DFT results

[r2SCAN+rVV10] wurtzite GaN with Sc on 16.7% of the cation sites, with the dopants filling adjacent basal planes in turn, stress-free, Ga40Sc8N48 cell, single domain (remark: not checked against measurements): elastic constant C11 = 323 GPa, elastic constant C12 = 130 GPa, elastic constant C13 = 110 GPa, elastic constant C33 = 338 GPa, elastic constant C44 = 73 GPa
[PBEsol on rescaled r2SCAN geometries] titanium aluminide (TiAl) in P4/mmm, N interstitial, most stable site, N next to 2 Al and 4 Ti, N taken from N2 gas (remark: not checked against measurements; run without spin, though r2SCAN would give the crystal moments): dissolution energy neglecting zero-point vibrations = -2.51 eV, solution energy including r2SCAN zero-point energy = -2.49 eV
[RPBE//rev-vdW-DF2] splitting of chemisorbed SiHI3 into adsorbed SiI3 and a hydrogen adatom on Si-terminated TaSi2(10-12): TS energy vs. gas-phase reactant = 0.68 eV
[HSE06 on r2SCAN+rVV10 geometries] zb-GaN:Yb with Yb on 16.7% of cation sites, stress-free, one quasi-random Ga40Yb8N48 cell (remark: not checked against measurements): energy relative to the wurtzite-type (B4) structure = 48.6 meV per formula unit
[PBE0-D3(BJ)] gas-phase reaction Rh(allyl)(chd) + NH3 → Rh(NH2)(chd) + propene, chd: 1,3-cyclohexadiene: magnitude of the imaginary frequency at the transition state = 1073 1/cm, r‡(N···H), breaking = 1.433 Å, r‡(Rh···C), breaking = 3.485 Å, RTS(C-H) for bond formation = 1.288 Å, RTS(Rh-N) for bond formation = 2.040 Å
[r2SCAN+rVV10] wurtzite-type ZnO(10-10), clean surface, ligand transfer O* + SiF4 → O-SiF3* + F*, which hands F to a top Zn atom (originally bonded to 3 O), 1.34 nm² cell: product-state length of the new F-Zn bond = 2.13 Å, product-state length of the new Si-O bond = 1.61 Å
[PBEsol (partly with r2SCAN force constants) + T-matrix and Boltzmann transport] wurtzite aluminum nitride, N-site Br, charge +2, no free-carrier scattering, 1e20 defects/cm³, averaged over directions (remark: the same calculation in r2SCAN missed its lab check on dopants that give free carriers; the defect's scattering is probably a little low): reduction in lattice thermal conductivity at room temperature = 64 %, Δ(1/κ) at room temperature = 5.7 m K/kW
[r2SCAN with half a core hole] amorphous In-Ga mixed oxide with a molar In-to-Ga ratio of 3:1, O atom (neighbours Ga at 2.01 Å (which has 5 O), In at 2.18 Å (6 O), In at 2.18 Å (5 O), In at 2.19 Å (6 O); 3.07 Å from the defect) at an O vacancy (charge +2; the missing O was bonded to 3 In and 1 Ga; nearest metals Ga at 1.9 Å, In at 2.3 Å, In at 2.5 Å, In at 2.5 Å and In at 3.4 Å), 1 eV broadening, energy scale calibrated to ZnO's measured peak (remark: such values missed their lab check; a learned potential made the glass; includes a lasting rearrangement of the glass): O K-edge onset energy (σ = 0.25 Mb) = 531.83 eV, absorption-weighted mean photon energy ⟨E⟩ at the O K edge from 528 to 548 eV = 538.74 eV, O K-edge XAS peak position (1st of 2 peaks) = 534.0 eV, O K-edge XAS peak position (peak 2 of 2) = 539.5 eV
[DFT (r2SCAN)] reduced-density amorphous InGaZnO4 (ρ = 4.75 g cm⁻³), O atom (bonded to 2 In and 2 Zn; 2.77 Å from the defect) at an O vacancy holding one H (charge -1; as H on metal; the missing O was bonded to 2 In, 1 Ga and 1 Zn; nearest metals Zn at 2.1 Å, Ga at 2.2 Å, In at 2.6 Å, Ga at 3.2 Å and In at 3.2 Å) (remark: such values missed their lab check; a learned potential made the glass; it may ionize in a larger cell; metals trap two of the electrons, and in HSE06 such forms are almost never as stable as charge +1; includes a lasting rearrangement of the glass; the sign means little, as η is near 1): C_Q(¹⁷O) = 3.92 MHz, asymmetry ηQ of the quadrupole coupling tensor = 0.92
[RPBE//rev-vdW-DF2] CH3C(CH3)O + O → CH3C(CH2)O + OH reaction with all species adsorbed on Cu(111) (remark: a lower minimum lies just before the saddle): activation barrier with respect to the separately adsorbed reactants = 0.44 eV
[DFT (r2SCAN)] interstitial F at the Si-terminated CoSi2(111)–Ta-terminated WC-type TaN(0001) coincidence boundary, one solute atom per 0.86 nm², matched at 7:12 surface cells, rotated by 10.9°, TaN strained by -2.2% and -2.2% (remark: not checked against measurements; an idealized interface, with no sites tried inside the TaN; the conductor would break within itself first): free surface segregation energy, bulk CoSi2 interstitial site → CoSi2 fracture surface (negative when surface-bound) = -4.37 eV
[ωB97M-V//ωB97X-D3(BJ)] gaseous C9H13 (SMILES CC1=C(C)C(C)=C(C)[CH]1) (remark: not checked against measurements): adiabatic electron affinity = 1.30 eV
[DFT (PBEsol)] single Al adatom on the Al-terminated (101) surface of D0_22-Al3Ti, ideal cut, lowest-energy termination (remark: the same calculation in r2SCAN missed its lab check on pure metals' adatoms): migration energy along [010] = 0.45 eV, activation energy Q for [010] diffusion, formation plus migration, at exact stoichiometry and 300 °C = 1.11 eV, Em⊥, migration barrier perpendicular to the [010] direction = 0.47 eV, activation energy Q for diffusion transverse to [010], formation plus migration, at exact stoichiometry and 300 °C = 1.12 eV
[hybrid DFT (HSE06)] interstitial O in amorphous In-Ga-Zn oxide (In:Ga:Zn = 1:1:2), at a site where it rests at charge 0 as a peroxide ion, with O bonded to Ga at 1.89 Å, Ga at 1.97 Å, and O bonded to Zn at 2.10 Å, In at 2.14 Å (remark: a learned potential made the glass; not checked against measurements, and a related check on crystals missed; one site in one model; includes a lasting rearrangement of the glass): (2-/0) level relative to the valence band maximum = 1.48 eV
[hybrid DFT (HSE06)] O vacancy with 2 N replacing 2 neighboring O near the a-SiO2/a-InGaZnO4 interface (model 2), 6.6 Å into the amorphous InGaZnO4 from interface 1 (remark: one site in one model; a metastable level; this method missed its lab check): ε(+1/0) − E_VBM, a-InGaZnO4 = 1.17 eV
[ωB97X-D3(BJ)] gaseous AlMe2(NMe3)⁺, singlet, cation of: dimethyl(trimethylamine)aluminium: ZPE = 5.353 eV
[rev-vdW-DF2 with HSE06 band edges] wurtzite BeO in P63mc, interstitial Cl, with the pure elements as reservoirs (remark: a lower state may be missing; the guest may have taken a host atom's site; not checked against measurements): energy of defect formation with the Fermi level at the gap centre = 9.76 eV, defect charge state q (EF at midgap) = 1 e
[r2SCAN-D4//ωB97X-D3(BJ)] polar dissociation of an isolated SbBr3 molecule to SbBr2⁺ and Br⁻ by electron impact (remark: not checked against measurements): thermochemical reaction threshold ΔE(0 K) = 7.56 eV
[hybrid DFT (HSE06)] In3AlAs4 in P-43m, Mo interstitial, an ordered alloy (remark: a lower state may be missing; spin-orbit coupling matters here, and is left out; less sure for a partly filled d or f shell; this method missed its lab check): (1+/2+) level relative to the valence band maximum = 0.46 eV, (1+/2+) level's depth below the conduction band minimum = 0.57 eV
[DFT-LDA] Bi-doped polar orthorhombic ZrO2 (Pca2₁) with Bi on 18.8% of cation sites and charge-compensating vacancies on 4.69% of O sites, stress-free, one quasi-random Zr26Bi6O61 cell (remark: a more distorted form of the stress-free polar phase is lower): mean static dielectric constant at fixed strain = 28.5, long-axis (a) static dielectric constant, strain-clamped = 25.1, εb at fixed strain (static) = 28.6, polar-axis (c) static dielectric constant, strain-clamped = 31.9
[HSE06 ΔSCF on r2SCAN geometries] zinc-blende GaP in F-43m, As on Ga's site, charge 0, atom: P with 3 Ga at 2.36 Å and 1 As at 2.47 Å, 2.5 Å from the defect (remark: such values missed their lab check, which had only other elements): P 2p core-electron binding energy shift (ΔCEBE) relative to the pristine lattice = -0.04 eV
[LAK] Mg3Hg in P63/mmc, r2SCAN structure: specific Sharvin conductance, (0001) plane = 0.355 ×10¹⁵ S/m², specific Sharvin conductance, (10-10) plane = 0.424 ×10¹⁵ S/m², specific Sharvin conductance, (11-20) plane = 0.425 ×10¹⁵ S/m², specific Sharvin conductance, (10-11) plane = 0.406 ×10¹⁵ S/m²
[harmonic transition-state theory on r2SCAN+rVV10//rev-vdW-DF2] the reaction H2O* → OH* + H* on Ir(111) precovered with 13.6 F per nm², 1.03 nm² cell (remark: the same calculation in rev-vdW-DF2 missed its lab check on clean surfaces' barriers): 200 °C forward rate constant, log10(k/s⁻¹) = -7.6, 300 °C forward rate constant, log10(k/s⁻¹) = -3.9, 400 °C forward rate constant, log10(k/s⁻¹) = -1.3, base-10 logarithm of the per-site reverse rate constant in s⁻¹ at 300 °C and unit coverages = 7.6
[PBEsol on r2SCAN+rVV10 geometries] Lu dopant on the Al sublattice at the (21-30)-plane 180° domain wall in wurtzite AlN, an IDB* with a kink every 2½ cells, whose step moves those kinks, charge 0, one defect per 82 Å² of wall (remark: not checked against measurements): defect–wall interaction energy, with attraction counted as positive = 0.045 eV, magnitude of the energy change of the defect from one domain to the other = 0.000 eV
[DFT (PBEsol)] rutile TiO2, (101) film at +3% biaxial strain, space group P1, the ideal rutile cell's axes, single domain at 0 K and fixed strain (remark: the same calculation in r2SCAN+rVV10 missed its lab check; undoped rutile TiO2 comes out much too soft): min. principal dielectric constant (static) = 100, second-largest eigenvalue of the total (electronic + ionic) dielectric tensor = 123, ε_static (largest eigenvalue) = 345
[hybrid DFT (HSE06)] monoclinic hafnium oxide in P21/c, defect pair of Hf-site Si and a H interstitial, charge 0, spin 1/2, about C1 symmetry, nucleus: H with 1 O at 1.00 Å, part of the defect, 1.9 Å from the atom with the most spin (remark: this charge is never the stable one): ¹H Fermi contact coupling = -0.75 MHz, axial component b of the ¹H hyperfine tensor (with A∥ = a + 2b) = 37.8 MHz, net spin within the atom's Voronoi cell = 0.231 electrons, s-orbital spin population in the atom's PAW sphere = 0.003 electrons, PAW-sphere p spin population of the atom = 0.022 electrons
[scalar-relativistic CCSD(T)] Fe + Sb system (two neutral atoms in free space), lowest electronic state found, head-on collision, by centre-of-mass energy (remark: not checked against measurements): minimum internuclear distance at a collision energy of 1 eV = 1.968 Å, minimum internuclear distance at a collision energy of 3 eV = 1.839 Å, minimum internuclear distance at a collision energy of 10 eV = 1.626 Å, minimum internuclear distance at a collision energy of 300 eV = 0.860 Å
[r2SCAN+rVV10] a shorted capacitor of tetragonal (P4mm) PbZr0.5Ti0.5O3 (001) between Pt(001) electrodes, 17 cation planes thick, ending in PbO, ordered alloy, fcc Pt strained to fit the film, abrupt single-domain model, planes counted from the interface that the polarization points away from (remark: not checked against measurements): out-of-plane polar displacement of cations relative to anions in cation layer 1 = 0.51 Å, out-of-plane polar displacement of cations relative to anions in cation layer 2 = 0.32 Å, out-of-plane polar displacement of cations relative to anions in cation layer 3 = 0.46 Å, out-of-plane polar displacement of cations relative to anions in cation layer 4 = 0.34 Å, out-of-plane polar displacement of cations relative to anions in cation layer 5 = 0.46 Å, out-of-plane polar displacement of cations relative to anions in cation layer 6 = 0.35 Å
[HSE06 ΔSCF on r2SCAN+rVV10 geometries] clean (100) surface of silicon with p(2×2) ordering of buckled dimers, surface Si atom (bonded to 3 Si, and to Cl of the adsorbate; 0.4 Å below the adsorbate-free surface's top heavy atom; one of 3 alike) beside reacted GaCl3 (split into Ga (on Si) and 3 × Cl (on Si)), coverage 0.85 per nm² (remark: its lab check passed, but had no case like this; other products may be lower): EB(Si 2p3/2) (adsorbate-free surface E_vac = 0, calibrated to one experimental line) = 105.21 eV, XPS chemical shift of Si 2p3/2 from the substrate component = 0.91 eV
[r2SCAN+rVV10 with PBEsol's Born charges and ε∞] Sr- and O-deficient SrTiO3 perovskite (1 V_Sr and 1 V_O in 8 formula units), lowest arrangement found, stress-free, space group Cm, pseudocubic axes a ≤ b ≤ c, single domain at 0 K and fixed strain (remark: this method missed its lab check; functionals disagree on whether it's polar; the cell is polar, so this may be a frozen ferroelectric's response; omits the quantum motion that keeps real SrTiO3 non-polar): min. principal dielectric constant (static) = 72.7, second-largest eigenvalue of the total (electronic + ionic) dielectric tensor = 102, ε_static (largest eigenvalue) = 207
[r2SCAN+rVV10] monoclinic HfO2, space group P21/c, doped with aluminum (12.5% of cation sites) and containing 3.12% compensating oxygen vacancies, clamped to the polar phase's (001) plane at 0% biaxial strain, in its own lowest orientation, one quasi-random Hf28Al4O62 cell: Q_Bader(Al), mean = 2.60 e, Q_Bader(Hf), mean = 2.71 e, Q_Bader(O), mean = -1.39 e
[PBEsol ΔSCF on r2SCAN+rVV10 geometries] adsorbate-free W (110) facet, C atom (in C8H23N4Zr; bonded to 3 H and N; one of 7 alike) of reacted Zr(NMe2)4 (split into C8H23N4Zr (on W) and H (on W)), coverage 0.88 per nm² (remark: not checked against measurements; other products may be lower): ΔBE(C 1s) vs. C bonded to 3 H and N in Zr(NMe2)4(g), after adding the work function Φ of the adsorbate-free surface = -0.48 eV